First-principles data

crystal  space group  theory  total magnetic moment per atom [Bohr magnetons per atom]
cubic PdCo24Fe7  Pm-3m  r²SCAN  1.98
berlinite (aluminum phosphate)  -  r2SCAN+rVV10  0.00
pyrochlore cadmium pyrotantalate  -  r2SCAN+rVV10  0.00
triclinic Ta8Zn15PbN24  P1  HSE06  0.00